{"compound": "tetragonal MgSiAs2(100) on cubic Si(110), coincidence cell 2", "method": "r2SCAN+rVV10", "work of separation W_sep [J/m²]": 1.64, "shortest interfacial contact distance [Å]": 2.32, "interfacial dipole [eV]": -0.411}
{"compound": "cubic Nb3Sn(100) on chalcopyrite CaGeN2(001)", "method": "r2SCAN+rVV10", "remark": "this method failed a lab check: work of separation", "work of separation W_sep [J/m²]": 3.37}
{"compound": "Im-3m Nb(110) on Cmc21 Al4CO4(010)", "method": "r2SCAN+rVV10", "remark": "this method failed a lab check: work of separation", "work of separation W_sep [J/m²]": 1.89}
{"compound": "tetragonal CuGaTe2(110) on cubic ZrOS(110)", "method": "r2SCAN+rVV10", "work of separation W_sep [J/m²]": 0.972, "shortest interfacial contact distance [Å]": 2.24, "interfacial dipole [eV]": 0.111}